With DFT (PBEsol), we obtain for Br1 Pb1 S2 Sb1 in C2/m (remark: without LO-TO splitting) a highest Γ-point phonon frequency of 286 cm⁻¹.